When Ru substituting for Co in Co2AlSi2 (space group P-3m1) (1 in 12) is calculated with AM05, the DOS within ~0.4 eV of E_F is 0.364 states/eV per atom.
When a neutral N vacancy defect (next to 2 Cr and 4 Ti) in monoclinic Ti4CrCN4 (space group #12) (30-atom supercell) is calculated with r²SCAN (remark: not the ground state), the DOS within ~0.4 eV of E_F is 0.371 states/eV per atom, the degree of spin polarisation around E_F is 4.95 %, the total spin moment per cell is 6.206 Bohr magnetons and the highest spin magnetic moment among all atomic sites is 2.510 Bohr magnetons.
We ran HSE03 on an Al atom occupying a Cd lattice site in orthorhombic Ca5Cu2Cd (space group #69) (1/4 substitution) and found that its DOS within ~0.4 eV of E_F is 0.588 states/eV per atom.
When a neutral Li-on-Nb antisite defect in trigonal LiBa3Nb2O9 (space group #164) (30-atom supercell) is calculated with r²SCAN, the DOS within ~0.4 eV of E_F is 0.884 states/eV per atom.
When a Ga atom occupying a Si lattice site in hexagonal Hf5Si3 (space group #193) (1/12 substitution) is calculated with GGA-PBEsol, the DOS within ~0.4 eV of E_F is 0.475 states/eV per atom.
When rhombohedral WMo5N6 (space group #155) is calculated with HSE, the DOS within ~0.4 eV of E_F is 0.459 states/eV per atom.
We ran HSE on a neutral Ag vacancy defect in tetragonal La2ScAg (space group #99) (32-atom supercell) and found that its DOS within ~0.4 eV of E_F is 1.151 states/eV per atom.
When trigonal Ag4Cu3Al (space group #156) is calculated with r²SCAN, the DOS within ~0.4 eV of E_F is 0.271 states/eV per atom.
We ran r²SCAN on PtNi3Ge2Si2 (space group P4mm) and found that its DOS within ~0.4 eV of E_F is 0.293 states/eV per atom.
We ran DFT-LDA on hexagonal Co3N (space group #182) and found that its DOS within ~0.4 eV of E_F is 1.284 states/eV per atom, its degree of spin polarisation around E_F is -29.87 % and its highest spin magnetic moment among all atomic sites is 0.627 Bohr magnetons.
When HfTa4C3N (space group Cm) is calculated with GGA-PBEsol, the DOS within ~0.4 eV of E_F is 0.401 states/eV per atom and the enthalpy of mixing ΔH_mix from the I4/m end members HfTa4N4 and HfTa4C4 is -1.279 meV atom⁻¹.
When cubic MnRuNiGa (space group #216) is calculated with HISS, the DOS within ~0.4 eV of E_F is 0.287 states/eV per atom, the degree of spin polarisation around E_F is 16.57 % and the highest spin magnetic moment among all atomic sites is 4.120 Bohr magnetons.
We ran r²SCAN on a neutral Zn-on-Sn antisite defect (4-fold site) in tetragonal CaZn2Sn2 (space group #129) (30-atom supercell) and found that its DOS within ~0.4 eV of E_F is 0.230 states/eV per atom.
We ran HSE on a neutral Ru vacancy defect in tetragonal MgRuAs (space group #129) (24-atom supercell) and found that its DOS within ~0.4 eV of E_F is 0.367 states/eV per atom.
When a neutral Ge vacancy defect (5-fold site) in tetragonal Sr2Pd4Ge3Si (space group #115) (30-atom supercell) is calculated with SOGGA, the DOS within ~0.4 eV of E_F is 0.465 states/eV per atom.
When Ga substituting for In in Ti5In2N3 (space group R-3m) (1 in 8) is calculated with r²SCAN, the DOS within ~0.4 eV of E_F is 0.499 states/eV per atom.
We ran r²SCAN on a Nb atom occupying a Zr lattice site (site 1 of 2) in rhombohedral ZrCo3B2 (space group #166) (1/6 substitution) and found that its DOS within ~0.4 eV of E_F is 0.525 states/eV per atom.
We ran HSE on a Pb atom occupying an Al lattice site in tetragonal Ir3RhAl4 (space group #139) (1/16 substitution) and found that its DOS within ~0.4 eV of E_F is 0.193 states/eV per atom.
We ran r²SCAN on a neutral Sn interstitial in trigonal Ti6GaSn2 (space group #157) (27-atom supercell) and found that its DOS within ~0.4 eV of E_F is 0.862 states/eV per atom.
When a neutral Sn vacancy defect in orthorhombic RhPtPdSn (space group #47) (32-atom supercell) is calculated with HSE, the DOS within ~0.4 eV of E_F is 0.668 states/eV per atom.
When a Hf atom occupying a Zr lattice site (14-fold site) in orthorhombic Zr3AlN (space group #63) (8.33% Hf substitution) is calculated with HSE, the DOS within ~0.4 eV of E_F is 0.414 states/eV per atom.
When a neutral Fe vacancy defect (site 2 of 2) in orthorhombic MnFe6Ga6 (space group #71) (26-atom supercell) is calculated with r²SCAN, the DOS within ~0.4 eV of E_F is 0.480 states/eV per atom, the degree of spin polarisation around E_F is -28.27 %, the total spin moment per cell is 32.26 Bohr magnetons and the highest spin magnetic moment among all atomic sites is 3.964 Bohr magnetons.
When CaRhN (space group P42/mmc) is calculated with r²SCAN, the DOS within ~0.4 eV of E_F is 0.387 states/eV per atom.
When triclinic Ca4LaY3Te7S (space group #1) (near configuration) is calculated with GGA-PBEsol, the DOS within ~0.4 eV of E_F is 0.412 states/eV per atom and the pair interaction energy (negative = attractive) is -0.119 eV.